| crystal | symmetry | system | functional | remark | defect formation energy with E_F halfway between the VBM and CBM [eV] | q minimizing the formation energy E_f(q) at E_F = E_g/2 above the VBM [e] |
|---|---|---|---|---|---|---|
| zinc-blende CdS | F-43m | Cu on Cd's site, with the pure elements as reservoirs | r2SCAN with HSE06 band edges + a polaron self-interaction correction | not checked against measurements | 1.52 | 0.00 |